DFT results

With PBE0-D3(BJ)//ωB97X-D3(BJ), we obtain for the gas-phase dissociative ionization e⁻ + SnMe3(OCH2CF3) → SnMe2(OCH2CF3) + CH3⁺ + 2 e⁻ (remark: not checked against measurements) a thermochemical threshold at 0 K of 12.85 eV.
Calculations on the ligand transfer F* + BCl3 → Cl* + BFCl2, which hands Cl to a top Al atom (originally bonded to 4 F and 2 O) on AlOF in the amorphous phase (1.39 nm² cell) with r²SCAN+rVV10 (remark: not checked against measurements; one site of one small amorphous model; the starting site has a lower form) yield an adsorption energy of the reactant in the initial state, negative when bound of -0.63 eV, an overall reaction energy, separated reactants to separated products of -0.27 eV, a reaction energy with products still adsorbed, relative to the separated reactants of -0.94 eV and an energy to desorb the gaseous product of 0.67 eV.